First-principles data

optB88-vdW//rev-vdW-DF2 run on reaction Rh(hfac)(CO)2* → Rh(CO)2* + hfac* on Rh(211) precovered with 5.6 Al per nm², 1.78 nm² cell, hfac: hexafluoroacetylacetonate (remark: the same calculation in rev-vdW-DF2 missed its lab check on clean surfaces' barriers; it binds differently on the clean surface; DFT didn't follow the whole path; the clean surface's value is doubtful) finished: energy of the transition state less that on the clean surface, both relative to the gas = -0.12 eV
HSE06 on r2SCAN geometries run on non-crystalline In-Ga oxide of metal composition In:Ga = 2:1, In atom (bonded to 6 O; 2.47 Å from the defect) at an O vacancy (charge 0; the missing O was bonded to 4 In; nearest metals In at 1.8 Å, In at 1.9 Å, In at 2.4 Å, In at 2.5 Å and Ga at 3.5 Å) (remark: such values missed their lab check, which had only other elements; a learned potential made the glass) finished: quadrupole coupling C_Q of ¹¹⁵In = 269 MHz